| compound | space group | case | functional | remark | result |
|---|---|---|---|---|---|
| hexagonal B2Ir3Y | P6/mmm, hexagonal | - | PBEsol | - | DOS within ~0.4 eV of EF 0.350 states/eV per atom; Voigt–Reuss–Hill shear modulus 142.2 GPa; VRH-averaged elastic modulus E 362.2 GPa; elastic stiffness constant C11 492.2 GPa; elastic stiffness constant C12 141.6 GPa; elastic stiffness constant C13 191.8 GPa |
| tetragonal Au7Ba2Bi | P-4m2, tetragonal | - | r2SCAN | - | DOS within ~0.4 eV of EF 0.311 states/eV per atom |
| trigonal Al2C2TaTi3 | P3m1, trigonal | - | r2SCAN | - | DOS within ~0.4 eV of EF 0.351 states/eV per atom |
| trigonal Al3MnSc3Si2 | P31m, trigonal | antimony-on-silicon substitution, 1 in 6 | LDA | not the ground state | DOS within ~0.4 eV of EF 0.557 states/eV per atom; spin polarisation of the electronic states near the Fermi level -40.43 %; largest atomic spin magnetic moment 2.020 μB |
| cubic CrGeV6 | Pm-3, cubic | - | PBEsol | - | DOS within ~0.4 eV of EF 0.923 states/eV per atom |
| tetragonal LaMgSi2 | I4_1/amd, tetragonal | zirconium-on-lanthanum substitution, 1 in 8 | r2SCAN | - | DOS within ~0.4 eV of EF 0.273 states/eV per atom |
| CoP2O7 | C2 | N substituting for O (site 1 of 4), 1 in 21 | PBEsol | - | DOS within ~0.4 eV of EF 0.415 states/eV per atom; spin polarisation of the electronic states near the Fermi level -52.74 %; net spin magnetic moment per cell 3.98 μB; largest atomic spin magnetic moment 0.674 μB |
| LuFe4B | P6/mmm | neutral Lu vacancy (20-fold site), 36-atom cell | PBEsol | - | DOS within ~0.4 eV of EF 0.935 states/eV per atom; spin polarisation of the electronic states near the Fermi level -14.75 %; net spin magnetic moment per cell 41.62 μB; largest atomic spin magnetic moment 2.333 μB |
| rhombohedral C8Nb3Ti5 | R3m, rhombohedral | scandium-on-titanium substitution (site 4 of 5), 20% Sc | r2SCAN | - | DOS within ~0.4 eV of EF 0.242 states/eV per atom |
| trigonal CuMg3RhY3Zn | P3, trigonal | neutral yttrium vacancy, 27-atom cell | r2SCAN | - | DOS within ~0.4 eV of EF 0.702 states/eV per atom |
| tetragonal Cr3N7Ti4 | I4mm, tetragonal | - | optB86b-vdW | not the ground state | DOS within ~0.4 eV of EF 0.522 states/eV per atom; spin polarisation of the electronic states near the Fermi level 20.00 %; largest atomic spin magnetic moment 2.371 μB |
| orthorhombic Ge2Si8VW4 | Fmm2, orthorhombic | neutral antisite germanium on the tungsten sublattice (next to 3 Ge and 7 Si), 45-atom cell | r2SCAN+SOC | - | DOS within ~0.4 eV of EF 0.193 states/eV per atom |
| triclinic Au2CaIn2 | P-1, triclinic | cadmium-on-indium substitution (5-fold site), 1 in 12 | r2SCAN+SOC | - | DOS within ~0.4 eV of EF 0.281 states/eV per atom |
| triclinic Ge7SiSn8 | P1, triclinic | arsenic-on-tin substitution (site 3 of 8), 1 in 16 | LDA | - | DOS within ~0.4 eV of EF 0.167 states/eV per atom |
| orthorhombic BN2Ti4 | Cmcm, orthorhombic | - | HISS | - | DOS within ~0.4 eV of EF 0.269 states/eV per atom |
| trigonal CaMg8Y3 | P3m1, trigonal | neutral yttrium vacancy (next to 3 Ca, 12 Mg and 1 Y), 36-atom cell | OFR2 | - | DOS within ~0.4 eV of EF 0.919 states/eV per atom |
| tetragonal La2Rh3Si4Zn | P-4m2, tetragonal | cobalt-on-rhodium substitution (5-fold site), 1 in 12 | HSE06 | - | DOS within ~0.4 eV of EF 0.458 states/eV per atom |
| monoclinic Ag4CuLa8Mg2Zn | P2/m, monoclinic | - | r2SCAN | - | DOS within ~0.4 eV of EF 0.967 states/eV per atom |
| rhombohedral InNi3Se2Sn | R-3m, rhombohedral | - | LAK | - | DOS within ~0.4 eV of EF 0.453 states/eV per atom |
| hexagonal Ga6Ni4Y | P-6m2, hexagonal | neutral nickel vacancy (9-fold site), 33-atom cell | r2SCAN | - | DOS within ~0.4 eV of EF 0.362 states/eV per atom |
| monoclinic CGe7Si8 | Pm, monoclinic | gallium-on-silicon substitution (site 4 of 8), 12.5% Ga | r2SCAN+SOC | - | DOS within ~0.4 eV of EF 0.143 states/eV per atom |
| rhombohedral Nb3W4 | R3, rhombohedral | - | r2SCAN | - | DOS within ~0.4 eV of EF 0.593 states/eV per atom |
| HfAuIn | P-6m2 | Ni substituting for Au, 1 in 12 | r2SCAN+rVV10 | doubtful: the cells may differ in a second way, such as a distortion that only some of them made, so their differences needn't come from the stated change | DOS within ~0.4 eV of EF 0.467 states/eV per atom |
| Ba2Ir3O9 | I23 | La substituting for Ba, 1 in 4 | HSE06 | doubtful: the cell isn't fully relaxed | DOS within ~0.4 eV of EF 0.275 states/eV per atom |
| tetragonal NNbRu | P4/nmm, tetragonal | - | GAM | - | DOS within ~0.4 eV of EF 0.740 states/eV per atom |
| tetragonal Mo3Ta2 | P4/mmm, tetragonal | - | r2SCAN | - | DOS within ~0.4 eV of EF 0.602 states/eV per atom |
| tetragonal CoGaNbRh | I-4m2, tetragonal | neutral antisite niobium on the rhodium sublattice, 32-atom cell | r2SCAN | - | DOS within ~0.4 eV of EF 0.557 states/eV per atom |
| orthorhombic Ge6Ti5Zr5 | Amm2, orthorhombic | neutral zirconium vacancy (next to 5 Ge, 5 Ti and 5 Zr), 32-atom cell | LDA | - | DOS within ~0.4 eV of EF 0.695 states/eV per atom |
| tetragonal Rh6SnW | P4/mmm, tetragonal | - | r2SCAN+SOC | - | DOS within ~0.4 eV of EF 0.641 states/eV per atom |
| orthorhombic O8Ti2VW | Cmmm, orthorhombic | neutral antisite tungsten on the titanium sublattice, 24-atom cell | mBEEF | not the ground state | DOS within ~0.4 eV of EF 0.338 states/eV per atom; spin polarisation of the electronic states near the Fermi level 58.35 %; net spin magnetic moment per cell 7.996 μB; largest atomic spin magnetic moment 2.279 μB |
| orthorhombic SbZr | Cmcm, orthorhombic | neutral zirconium vacancy (10-fold site), 36-atom cell | LDA | - | DOS within ~0.4 eV of EF 0.684 states/eV per atom |
| tetragonal CuO4S | P-42c, tetragonal | nitrogen-on-oxygen substitution, 1 in 16 | vdW-DF | doubtful: the cells may differ in a second way, such as a distortion that only some of them made, so their differences needn't come from the stated change | DOS within ~0.4 eV of EF 0.263 states/eV per atom; spin polarisation of the electronic states near the Fermi level -0.55 % |